the aqueous oxidation of the Si-H bond of Si(SiH3)3-H (a cluster model of silicon) by H2O2, 4 further explicit waters, etchant at 1 mol/L, multistep oxidation by ωB97M-V/SMD//B3LYP-D4 (remark: this method missed its lab check; the change with temperature is unreliable) -> overall free-energy barrier ΔG‡ (80 °C, largest climb from the reactants or any earlier minimum) 155.7 kJ mol⁻¹, per-bond log10 TST rate (rate in s⁻¹) for 1 M etchant at T = 80 °C -10.2
Si/Ti-terminated Ti5Si3(0001) with one Si atom 2.6 Å below the surface replaced by Nb by rev-vdW-DF2 -> signed vertical distance of Nb above the clean slab's top atoms -2.52 Å, shift of Nb from its lattice site 0.22 Å, Nb–Ti NN distance 2.61 Å, Nb–Si NN distance 2.76 Å, AIM atomic charge q_Nb -0.93 e, maximum host-atom displacement 0.23 Å